r²SCAN predicts that DyLiRhSb (F-43m) has an E<sub>form</sub> of -0.9 eV per atom. r2SCAN+rVV10 predicts that CuI<sub>5</sub>Li<sub>4</sub> (R3m) has a V<sub>zz</sub> at the Cu nucleus of -0.50 ×10²¹ V/m², a Cu-site field-gradient asymmetry parameter of 0.00, a size of the Cu NMR quadrupolar coupling C<sub>Q</sub> of 2.66 MHz and a highest NQR transition frequency for Cu of 1.33 MHz.